First-principles data

At the DFT (LDA) level, orthorhombic V2NbHfC4 (Pmm2) (fixed HfNbTi2C4 cell) shows a calculated band gap of 0.00 eV.

At the HSE12s+SOC level, monoclinic Sb2AsS2 (C2/m) shows a calculated band gap of 0.56 eV.

According to vdW-DF3-opt1, cubic Zn2AuZr (F-43m) has a calculated band gap of 0.00 eV.

According to HISS, trigonal Ti2HfS4Se2 (P-3m1) has a calculated band gap of 0.83 eV.

According to HISS, orthorhombic ordered Hf1.5Ti1.5In (C222) has a calculated band gap of 0.00 eV.

At the PBEsol+SOC level, rhombohedral Au3BaSi (R3m) shows a calculated band gap of 0.00 eV.

According to hybrid DFT (HSE06), wurtzite aluminum phosphide (P6_3mc) (under an applied pressure of 6 GPa) has a calculated band gap of 2.62 eV. Experiment gives AlP (phase not stated) at ambient pressure a band gap of 2.45 eV (approximate).

At the rVV10 level, monoclinic zirconium disulfide (ZrS2) (C2/m) shows a calculated band gap of 0.77 eV. In the lab, ZrS2 (C6, P-3m1) shows a band gap of 1.68 eV (indirect).

According to GW (G₀W₀@PBEsol), monoclinic barium cyanamide (BaCN2) (C2/m) has a calculated band gap of 4.45 eV.

According to BLYP, rhombohedral AuLaO2 (R-3m) has a calculated band gap of 2.95 eV.

According to PBEsol+DMFT, CoNi2 (I4/mmm) has a calculated band gap of 0.00 eV.

According to evGW@r2SCAN, tetragonal ordered Rb3Au2Br0.5Cl0.5 (I4/mmm) (fixed Cs6Au4BrCl cell) has a calculated band gap of 2.95 eV.